Calculated properties

Calculations on Ta3Ru8Sn5 (C2/m) with DFT (r2SCAN) yield a shear modulus of 84 GPa and a Young's modulus of 220 GPa.
Calculations on Ca3Zn3W2O12 (Ia-3d) with DFT (r2SCAN) yield a shear modulus of 61 GPa and a Young's modulus of 157 GPa.
Calculations on Rh2Ir2Si3Sb (P21/c) with DFT (r2SCAN) yield a shear modulus of 94 GPa and a Young's modulus of 243 GPa.
Calculations on Co1 N48 W31 (Cm, no. 8) with DFT (r2SCAN) yield a shear modulus of 190 GPa and a Young's modulus of 463 GPa.
Calculations on Co3 Ge1 Si5 (P3̄m1, no. 164) with DFT (r2SCAN) yield a shear modulus of 70 GPa and a Young's modulus of 185 GPa.
Calculations on Be4 Hg1 S5 (I4̄, no. 82) with r2SCAN+rVV10 yield a shear modulus of 52 GPa and a Young's modulus of 131 GPa.
Calculations on F32 Mg10 Ru1 Zn5 (Pmmm, no. 47) with DFT (r2SCAN) yield a shear modulus of 46 GPa and a Young's modulus of 120 GPa.
Calculations on La5 N1 Se4 (P1̄, no. 2) with DFT (r2SCAN) yield a shear modulus of 40 GPa and a Young's modulus of 102 GPa.